| compound | space group | system | functional | remark | threshold defect concentration (lowering the lattice thermal conductivity at 300 K by 10%) [cm⁻³] | threshold defect concentration (lowering the lattice thermal conductivity at 300 K by 50%) [cm⁻³] |
|---|---|---|---|---|---|---|
| 4H-SiC | P63mc | Zr on C's site, 4H polytype, quasi-cubic (k) C site, charge +2, Zr relaxed off the site, no free-carrier scattering, averaged over directions | r2SCAN + T-matrix and Boltzmann transport | this method missed its lab check on dopants that give free carriers; the defect's scattering is probably a little low | 1.5e+18 | 2.1e+19 |